According to vdW-DF3-opt1, a ScYO4(010) slab (Cm) (film thickness 7.1 Å) has a conduction band minimum below the vacuum level of 1.87 eV.
At the rVV10 level, a sheet of Mo2S2SeTe (C2/m) (1 layer) (remark: doubtful) shows a conduction band minimum below the vacuum level of 3.82 eV.
At the HISS level, a (11-20)-oriented film of HgMgI2 (film thickness ~8 Å, plane indexed on the ordered lattice, Br replacing the outermost I atoms) shows a conduction band minimum below the vacuum level of 2.91 eV.
At the SCAN level, a free-standing 2D crystal of Ge2SeTe (Pmc21) (N = 2 layers) (remark: doubtful: the cells may differ in a second way, such as a distortion that only some of them made, so their differences needn't come from the stated change) shows a conduction band minimum below the vacuum level of 3.76 eV.
According to PBEsol+U, a TiZrO4(010) slab (P2/c) (film thickness 15.4 Å) has a conduction band minimum below the vacuum level of 4.45 eV.
According to r2SCAN, the (110) surface of YSc2In2N5 (I4/mmm) (9.3 Å film) has a conduction band minimum below the vacuum level of 3.29 eV.
According to HISS, a CdMg2S2Se(010) slab (Cmc21) (film thickness 10.7 Å) has a conduction band minimum below the vacuum level of 3.33 eV.
According to r2SCAN, the (010) surface of BaSr4O5 (C2/m) (7.3 Å film) has a conduction band minimum below the vacuum level of 0.91 eV.
At the rev-vdW-DF2 level, a free-standing 2D crystal of GaTeSiAs (P3m1) (N = 2 layers) (remark: doubtful) shows a conduction band minimum below the vacuum level of 4.73 eV.
At the HSEsol level, an AlNiS2(110) slab (I-42d) (film thickness 7.3 Å) (remark: doubtful: this k-mesh is coarse for a metal) shows a conduction band minimum below the vacuum level of 4.07 eV.
According to N12-SX, the (100) surface of NaBaAgSnSe4 (I-4) (11.1 Å film) has a conduction band minimum below the vacuum level of 3.67 eV.
At the r2SCAN level, an Al3InPAs3(11-20) slab (R3m) (film thickness 4.1 Å) shows a conduction band minimum below the vacuum level of 3.59 eV.